First-principles data

According to r2SCAN+rVV10, the reaction H* + H* → H2(g) (recombinative desorption) at neighbouring atoms of two dimers in one row (Si-H and Si-H) on H-passivated Si(001)-(2×1) with one C atom immediately below the reaction site (surface cell area 2.36 nm²) has a zero-point correction to the activation barrier of -0.15 eV and a zero-point correction to the reaction energy (to the separated products) of -0.17 eV.

At the r2SCAN+rVV10 level, the reaction H* + H* → H2(g) (recombinative desorption) with one atom from each of two neighbouring top atoms that aren't dimerised (SiH-H and GeH-H) on H-terminated Si(001)-(2×1) (surface cell area 2.36 nm²) shows a zero-point correction to the activation barrier of -0.08 eV and a zero-point correction to the reaction energy (to the separated products) of -0.14 eV.

According to r2SCAN+rVV10, the reaction O-SiH(NMe2)2* + H2O → O-SiH(NMe2)(OH)* + HNMe2 (co-reactant's ligand exchange; following O-H* + SiH(NMe2)3 → O-SiH(NMe2)2* + HNMe2; the grafted Si is bonded to one O of the surface) on a-SiO2 surface, OH coverage 4.1 nm⁻² (surface cell area 1.45 nm²) (remark: one patch of a glass that a learned potential made) has a zero-point correction to the activation barrier (from the adsorbed state) of -0.09 eV, a zero-point correction to the transition-state energy (relative to the separated reactants) of 0.01 eV, a zero-point correction to the adsorption energy before reaction of 0.10 eV and a zero-point correction to the reaction energy (from the separated reactants to the separated products) of 0.10 eV.

According to r2SCAN+rVV10, the etch step H2O2(g) → H2O (near the surface, with no covalent bond to it) + O (on its neighbour Si and the site's own Ge), with the surface's Si-Ge (the named bond) parted (the first reaction of H2O2 near the Ge-Si dimer bond of (*Ge)2(*SiH)GeH) on (100)-(2×1) Si0.5Ge0.5 with one H on each dimer atom (surface unit cell of 1.22 nm²) (remark: one random arrangement of the alloy) has a zero-point correction to the activation barrier (from the adsorbed state) of -0.05 eV, a zero-point correction to the transition-state energy (relative to the separated reactants) of -0.01 eV, a zero-point correction to the adsorption energy before reaction of 0.03 eV and a zero-point correction to the reaction energy (from the separated reactants to the product) of 0.04 eV.

At the r2SCAN+rVV10 level, the reaction N-H* + AlEt3 → N-AlEt2* + C2H6 (first ligand exchange) on β-Si3N4(0001) surface with 6.0 NH2/nm² and 6.0 NH/nm² (surface cell area 1.50 nm²) shows a zero-point correction to the activation barrier (from the adsorbed state) of -0.12 eV, a zero-point correction to the transition-state energy (relative to the separated reactants) of -0.06 eV, a zero-point correction to the adsorption energy before reaction of 0.06 eV and a zero-point correction to the reaction energy (from the separated reactants to the separated products) of 0.02 eV.

According to r2SCAN+rVV10, the reaction SiH2Cl2(g) + H* → SiH2Cl* + HCl(g) (exchange with a surface group; the two bonds swap partners) at a surface Ge atom on H-terminated Ge(001)-(2×1) (surface cell area 2.56 nm²) has a zero-point correction to the activation barrier (from the adsorbed state) of -0.08 eV, a zero-point correction to the transition-state energy (relative to the separated reactants) of -0.06 eV, a zero-point correction to the adsorption energy before reaction of 0.02 eV and a zero-point correction to the reaction energy (from the separated reactants to the separated products) of -0.05 eV.

According to r2SCAN+rVV10, the etch step *Rh + *O → RhO(g) (the Rh is an adatom, and takes O from the terrace) on (111) surface of rhodium carrying 1.0 O per nm² on the terrace (surface unit cell of 0.99 nm²) (remark: its electronic state is in doubt; r2SCAN+rVV10's magnetism here may be an artefact) has a zero-point correction to the activation barrier of -0.02 eV.

According to r2SCAN+rVV10, the etch step *Al + *H → AlH(g) (the Al is an adatom, and takes H from the terrace) on (111) surface of aluminum carrying 0.9 H per nm² on the terrace (surface unit cell of 1.10 nm²) (remark: the saddle may be that of another motion) has a zero-point correction to the activation barrier of -0.02 eV.